[r2SCAN meta-GGA] monoclinic Ag8In3 (space group C2/m), (110)-oriented surface, 7.4 Å thick film: surface energy per unit area = 0.80 J m-2
[MS0] orthorhombic Ge2STe (space group Pmc2_1): computed largest energy gap near the Fermi level = 0.766 eV, computed gap between the highest occupied and lowest unoccupied levels = 0.766 eV
[HSE06 hybrid DFT] Mg3MnO4 (space group I4/mmm), (100) surface, 6.4 Å film (remark: not the ground state): EA = 1.61 eV
[TM] Nb4InGaC2 (space group P-6m2): electronic density of states near the Fermi level (within about 0.4 eV) = 0.415 states/eV per atom
[DFT (PBEsol)] tetragonal PdIn6 (space group P4/mmm), Sn-on-In substitution (site 1 of 3), 1/24 substitution: energy of substitution = 0.09 eV
[DFT (PBEsol)] monoclinic Y6As5Bi (space group C2/m), neutral H interstitial, 36-atom supercell, elemental reference states: defect formation energy = 0.79 eV
[revPBE0+SOC] rhombohedral LaZnSbS (space group R-3m), P-on-Sb substitution, 1/8 substitution: computed largest energy gap near the Fermi level = 0.804 eV, computed gap between the highest occupied and lowest unoccupied levels = 0.804 eV
[HSE06 hybrid DFT] trigonal TlMnVCl6 (space group P312), (11-20)-oriented surface, 12.6 Å thick film: computed band gap = 2.56 eV
[PET-MAD-S 1.6+D3(BJ) (machine-learned potential)] KClF2 (space group R-3m), (11-20) surface, 6.5 Å film: surface energy per unit area = 0.24 J m-2
[DFT (PBEsol)] MgPd7Sb2As2 (space group C2/m), P substituting for As, 1 in 8: electronic density of states near the Fermi level (within about 0.4 eV) = 0.442 states/eV per atom
[DFT (PBEsol)] rhombohedral perovskite LAO, Ru-on-Al substitution, doped with 7.14% ruthenium: total magnetic moment per cell = 1 Bohr magnetons, maximum local spin moment = 0.601 Bohr magnetons
[HSE06 hybrid DFT] orthorhombic BaMg2Ga6 (space group Immm), (100)-oriented surface, 4.3 Å thick film: computed band gap = 0.00 eV
[HSE06 hybrid DFT] tetragonal SrYCr2O8 (space group I-4m2), neutral O monovacancy (site 2 of 2), 36-atom simulation cell: electronic density of states near the Fermi level (within about 0.4 eV) = 0.106 states/eV per atom, DOS spin polarization near E_F = 72.79 %, total magnetic moment per cell = 5 Bohr magnetons, maximum local spin moment = 1.514 Bohr magnetons
[HSE12s] trigonal tungsten monohydride (space group P-3m1), Mo-on-W substitution, 1/18 substitution: electronic density of states near the Fermi level (within about 0.4 eV) = 0.301 states/eV per atom
[MACE-MPA-0 (machine-learned potential)] tetragonal Ag5Cu3 (space group I4mm): bulk modulus K = 94 GPa
[DFT (PBEsol)] GdPt2In (space group P63/mmc), (10-10) surface, 3.9 Å film: surface energy per unit area = 1.72 J m-2
[PET-OMat-S (machine-learned potential)] La2Mn3ZnGe4 (space group P-4m2), neutral Ge-on-Mn antisite (site 3 of 3), 30-atom cell, from the pure elements: defect formation energy = 0.82 eV
[HSE06 hybrid DFT] tetragonal LaRhGa4Si2 (space group P4/mmm): formation energy per atom = -0.59 eV per atom
[HSE06 hybrid DFT] monoclinic LaAg4Zn8 (space group C2/m), neutral Ag monovacancy (site 1 of 2), 26-atom supercell, elemental reference states (remark: doubtful: it includes the strain energy of another functional's geometry): defect formation energy = 0.57 eV
[OFR2] monoclinic Ge10Si5C (space group Pm): electronic density of states near the Fermi level (within about 0.4 eV) = 0.083 states/eV per atom
[rev-vdW-DF2] LaPdSn (space group P-62m), (10-10) surface, 6.6 Å film (remark: doubtful): electronic density of states near the Fermi level (within about 0.2 eV) = 0.793 states/eV per atom
[DFT (PBEsol)] OsSi2 (space group Cmce), Ru substituting for Os (site 2 of 2), 1 in 8: energy of substitution = -0.31 eV
[r2SCAN meta-GGA] orthorhombic zinc diphosphide (space group Pna2_1), (100)-oriented surface, 4.6 Å thick film: surface energy per unit area = 0.61 J m-2
[DFT-LDA] tetragonal Hf2Ru (space group P4/mmm), (110)-oriented surface, 9.1 Å thick film: workfunction = 3.93 eV